Crystal  Space group  Method  Atomic volume [Å³/atom]
ordered In0.5Al2.5BN4  P3m1  r2SCAN meta-GGA  10
iron monosilicide  Pm-3m  DFT (PBEsol)  10